Simulation summary

C5Ta3V2 (C2/m, #12), P_C center (next to 3 Ta and 3 V), 1 in 15; HSE; ΔE_sub 0.83 eV
Ba3O7Sn2 (Cmmm, #65), Cl_O center (site 4 of 4), 1 in 14; r²SCAN; ΔE_sub 0.90 eV
chalcopyrite copper gallium ditelluride, Zn_Ga center, 1 in 8; PBEsol+D3 (remark: doubtful: it includes the strain energy of another functional's geometry); ΔE_sub 0.46 eV
GaMn2Zn5 (Pbam, #55), Hg_Ga center, 1 in 4; r²SCAN (remark: doubtful); ΔE_sub 0.89 eV
SnS2 (tin(IV) sulfide) (R-3m, #166), Ti_Sn center (site 1 of 2), 1 in 12; r2SCAN+rVV10; ΔE_sub -2.29 eV
PdSe2 (palladium diselenide) (Pa-3, #205), Na_Pd center, 1 in 8; GGA-PBEsol; ΔE_sub -0.43 eV
AlAuTa2 (Immm, #71), Pt_Au center, 1 in 9; GGA-PBEsol (remark: doubtful: it relaxed to a cell whose proportions differ from the given one's by over 8%); ΔE_sub -0.91 eV
CdSe (Fm-3m), Li substituting for Cd, 1 in 16; HSE (remark: doubtful: it includes the strain energy of another functional's geometry); ΔE_sub -0.13 eV
In7As2Sb5 (C2/m), Ge substituting for As, 1 in 6; PET-OMAD-S (machine-learned potential) (remark: doubtful); ΔE_sub 0.56 eV
Cu4InPd (F-43m, #216), Mg_In center, 1 in 4; HSE; ΔE_sub -0.24 eV
AlCrFeW (F-43m, #216), Si_Al center, 1 in 8; GGA-PBEsol; ΔE_sub -0.47 eV
antiperovskite InNSc3, Li_In center, 1 in 8; MS-B86bl (remark: doubtful: it includes the strain energy of another functional's geometry); ΔE_sub 2.19 eV